Simulation summary

| Formula | Functional | Remark | Result |
|---|---|---|---|
| dissociation of adsorbed cyclo[C(CH2CH3)CH2CH2CH2CHCH] into cyclo[C(CH2CH3)CH2CH2CHCHCH]* and H* on Mo(321) | harmonic transition-state theory on r2SCAN+rVV10//rev-vdW-DF2 | the same calculation in rev-vdW-DF2 missed its lab check on barriers | log10 of the forward rate constant in s⁻¹ at 200 °C 7.8; log10 of the forward rate constant in s⁻¹ at 300 °C 8.7; log10 of the forward rate constant in s⁻¹ at 400 °C 9.3; lg(k_rev/s⁻¹) at 300 °C, site-normalised, unit coverages 2.7 |
| the reaction CH3* + O* → CH2* + OH* on Ru(10-11) | harmonic transition-state theory on rev-vdW-DF2 | this method missed its lab check on barriers | common logarithm of the rate constant of the forward reaction in s⁻¹ per site, at 200 °C and unit coverages -0.3; common logarithm of the rate constant of the forward reaction in s⁻¹ per site, at 300 °C and unit coverages 2.0; common logarithm of the rate constant of the forward reaction in s⁻¹ per site, at 400 °C and unit coverages 3.6; lg(k_rev/s⁻¹) at 300 °C, site-normalised, unit coverages 4.6 |